* hydroxylated α-quartz SiO₂(0001) with 9.7 geminal silanols per nm², etch step (*O)2Si(OH)2 + HCl(g) + H2O(g) → (*O)2SiCl(OH) + H2O(g) + H2O(g) (HCl replacing OH, with H2O as the proton's relay), 1.44 nm² cell: r2SCAN+rVV10 (remark: not checked against measurements; a proton is already shared or passed in the adsorbed state) total binding energy of the two co-adsorbed molecules before reaction (negative if bound) -0.99 eV